First-principles data

[PBEsol] (111)-oriented Ga4LaZn2 surface in P-4m2: surface energy γ = 0.8 J/m2
[r²SCAN] (131)-oriented B3TiV surface in Cmcm: electron work function = 4.6 eV